Simulation summary

Calculations on neodymium aluminium borate (R32, #155) with r²SCAN yield a root-mean-square displacement of Nd along one axis at 298 K of 0.071 Å, a root-mean-square displacement of Al along one axis at 298 K of 0.060 Å, a root-mean-square displacement of B along one axis at 298 K of 0.064 Å and a root-mean-square displacement of O along one axis at 298 K of 0.073 Å.
Calculations on Ba1 Nd2 O5 Pt1 (P4/mbm, #127) with r²SCAN yield a root-mean-square displacement of Ba along one axis at 298 K of 0.096 Å, a root-mean-square displacement of Nd along one axis at 298 K of 0.066 Å, a root-mean-square displacement of Pt along one axis at 298 K of 0.060 Å and a root-mean-square displacement of O along one axis at 298 K of 0.094 Å.
With r²SCAN, we obtain for Mn3AuN (Pm-3m) a root-mean-square displacement of Mn along one axis at 298 K of 0.069 Å, a root-mean-square displacement of Au along one axis at 298 K of 0.071 Å and a root-mean-square displacement of N along one axis at 298 K of 0.064 Å.
With r²SCAN, we obtain for Gd2 Ge1 O5 (Pnma, #62) a root-mean-square displacement of Gd along one axis at 298 K of 0.066 Å, a root-mean-square displacement of Ge along one axis at 298 K of 0.062 Å and a root-mean-square displacement of O along one axis at 298 K of 0.079 Å.
With r2SCAN+U, we obtain for beta-KCeF₄ a root-mean-square displacement of K along one axis at 298 K of 0.122 Å, a root-mean-square displacement of Ce along one axis at 298 K of 0.082 Å and a root-mean-square displacement of F along one axis at 298 K of 0.110 Å.
With r2SCAN+rVV10, we obtain for In2GeS (I-42d) a root-mean-square displacement of In along one axis at 298 K of 0.123 Å, a root-mean-square displacement of Ge along one axis at 298 K of 0.119 Å and a root-mean-square displacement of S along one axis at 298 K of 0.110 Å.
Calculations on Al5 Cu1 S8 (F4̄3m, #216) with r²SCAN yield a root-mean-square displacement of Cu along one axis at 298 K of 0.098 Å, a root-mean-square displacement of Al along one axis at 298 K of 0.084 Å and a root-mean-square displacement of S along one axis at 298 K of 0.077 Å.
Calculations on Cl4 Cr1 Li2 (C2/c, #15) with r2SCAN+U yield a root-mean-square displacement of Li along one axis at 298 K of 0.170 Å, a root-mean-square displacement of Cr along one axis at 298 K of 0.127 Å and a root-mean-square displacement of Cl along one axis at 298 K of 0.134 Å.
With r2SCAN+rVV10, we obtain for MgWO4 (C2/c) a root-mean-square displacement of Mg along one axis at 298 K of 0.087 Å, a root-mean-square displacement of W along one axis at 298 K of 0.066 Å and a root-mean-square displacement of O along one axis at 298 K of 0.087 Å.
Calculations on S2 Tb1 Tl1 (R3̄m, #166) with r2SCAN+rVV10 yield a root-mean-square displacement of Tl along one axis at 298 K of 0.148 Å, a root-mean-square displacement of Tb along one axis at 298 K of 0.088 Å and a root-mean-square displacement of S along one axis at 298 K of 0.094 Å.
With r²SCAN, we obtain for manganese distannide (I4/mcm, #140) a root-mean-square displacement of Mn along one axis at 298 K of 0.091 Å and a root-mean-square displacement of Sn along one axis at 298 K of 0.104 Å.
With r²SCAN, we obtain for Bi4Si3O12 (I-43d) a root-mean-square displacement of Bi along one axis at 298 K of 0.078 Å, a root-mean-square displacement of Si along one axis at 298 K of 0.070 Å and a root-mean-square displacement of O along one axis at 298 K of 0.104 Å.
Calculations on Al1 La2 S6 Sc1 (P2₁/c, #14) with r²SCAN yield a root-mean-square displacement of La along one axis at 298 K of 0.095 Å, a root-mean-square displacement of Sc along one axis at 298 K of 0.086 Å, a root-mean-square displacement of Al along one axis at 298 K of 0.092 Å and a root-mean-square displacement of S along one axis at 298 K of 0.092 Å.
Calculations on SrSe2 (I4/mcm) with r2SCAN+rVV10 yield a root-mean-square displacement of Sr along one axis at 298 K of 0.102 Å and a root-mean-square displacement of Se along one axis at 298 K of 0.105 Å.
With r²SCAN, we obtain for C6 V23 (Fm3̄m, #225) a root-mean-square displacement of V along one axis at 298 K of 0.063 Å and a root-mean-square displacement of C along one axis at 298 K of 0.068 Å.
With r²SCAN, we obtain for Bi1 Ga1 O6 Se1 (P3̄1c, #163) a root-mean-square displacement of Bi along one axis at 298 K of 0.079 Å, a root-mean-square displacement of Ga along one axis at 298 K of 0.069 Å, a root-mean-square displacement of Se along one axis at 298 K of 0.059 Å and a root-mean-square displacement of O along one axis at 298 K of 0.082 Å.
With r2SCAN+rVV10, we obtain for ε-gallium monoselenide a root-mean-square displacement of Ga along one axis at 298 K of 0.107 Å and a root-mean-square displacement of Se along one axis at 298 K of 0.103 Å.
With r²SCAN, we obtain for Al1 Nb6 Te1 (Pm3̄, #200) a root-mean-square displacement of Nb along one axis at 298 K of 0.067 Å, a root-mean-square displacement of Al along one axis at 298 K of 0.075 Å and a root-mean-square displacement of Te along one axis at 298 K of 0.066 Å.
Calculations on Ca2 Cu2 Hf1 S5 (C2/m, #12) with r²SCAN yield a root-mean-square displacement of Ca along one axis at 298 K of 0.121 Å, a root-mean-square displacement of Cu along one axis at 298 K of 0.115 Å, a root-mean-square displacement of Hf along one axis at 298 K of 0.088 Å and a root-mean-square displacement of S along one axis at 298 K of 0.092 Å.
With r²SCAN, we obtain for GdRh3C (Pm-3m) a root-mean-square displacement of Gd along one axis at 298 K of 0.072 Å, a root-mean-square displacement of Rh along one axis at 298 K of 0.076 Å and a root-mean-square displacement of C along one axis at 298 K of 0.079 Å.
With r2SCAN+rVV10, we obtain for tetrapotassium decachloro-μ-oxodiruthenate (I4/mmm, #139) a root-mean-square displacement of K along one axis at 298 K of 0.172 Å, a root-mean-square displacement of Ru along one axis at 298 K of 0.108 Å, a root-mean-square displacement of O along one axis at 298 K of 0.110 Å and a root-mean-square displacement of Cl along one axis at 298 K of 0.147 Å.
Calculations on F7 In1 Sr2 (P2₁/c, #14) with r²SCAN yield a root-mean-square displacement of Sr along one axis at 298 K of 0.087 Å, a root-mean-square displacement of In along one axis at 298 K of 0.076 Å and a root-mean-square displacement of F along one axis at 298 K of 0.111 Å.
With r²SCAN, we obtain for Ti₂CdC MAX phase a root-mean-square displacement of Ti along one axis at 298 K of 0.062 Å, a root-mean-square displacement of Cd along one axis at 298 K of 0.093 Å and a root-mean-square displacement of C along one axis at 298 K of 0.067 Å.
Calculations on TlTaWO6 (Ima2) with r²SCAN yield a root-mean-square displacement of Tl along one axis at 298 K of 0.235 Å, a root-mean-square displacement of Ta along one axis at 298 K of 0.075 Å, a root-mean-square displacement of W along one axis at 298 K of 0.070 Å and a root-mean-square displacement of O along one axis at 298 K of 0.092 Å.
Calculations on Hf1 P2 S6 (P4₂/m, #84) with r²SCAN yield a root-mean-square displacement of Hf along one axis at 298 K of 0.108 Å, a root-mean-square displacement of P along one axis at 298 K of 0.106 Å and a root-mean-square displacement of S along one axis at 298 K of 0.128 Å.
With r²SCAN, we obtain for Au1 In2 (Fm3̄m, #225) a root-mean-square displacement of Au along one axis at 298 K of 0.113 Å and a root-mean-square displacement of In along one axis at 298 K of 0.111 Å.
Calculations on chalcopyrite ZnSnAs2 (I-42d) with r2SCAN+rVV10 yield a root-mean-square displacement of Zn along one axis at 298 K of 0.113 Å, a root-mean-square displacement of Sn along one axis at 298 K of 0.098 Å and a root-mean-square displacement of As along one axis at 298 K of 0.097 Å.
With r²SCAN, we obtain for orthorhombic Y₃Ge₅ a root-mean-square displacement of Y along one axis at 298 K of 0.080 Å and a root-mean-square displacement of Ge along one axis at 298 K of 0.099 Å.
Calculations on BiMgIrO6 (P-31c) with r²SCAN yield a root-mean-square displacement of Bi along one axis at 298 K of 0.075 Å, a root-mean-square displacement of Mg along one axis at 298 K of 0.084 Å, a root-mean-square displacement of Ir along one axis at 298 K of 0.058 Å and a root-mean-square displacement of O along one axis at 298 K of 0.080 Å.
With r²SCAN, we obtain for Ge12 Ni19 (C2, #5) a root-mean-square displacement of Ni along one axis at 298 K of 0.086 Å and a root-mean-square displacement of Ge along one axis at 298 K of 0.083 Å.
With r²SCAN, we obtain for half-Heusler yttrium platinum antimonide a root-mean-square displacement of Y along one axis at 298 K of 0.072 Å, a root-mean-square displacement of Pt along one axis at 298 K of 0.082 Å and a root-mean-square displacement of Sb along one axis at 298 K of 0.072 Å.
Calculations on Cu1 Ni1 O2 (C2/m, #12) with r2SCAN+U yield a root-mean-square displacement of Cu along one axis at 298 K of 0.071 Å, a root-mean-square displacement of Ni along one axis at 298 K of 0.065 Å and a root-mean-square displacement of O along one axis at 298 K of 0.074 Å.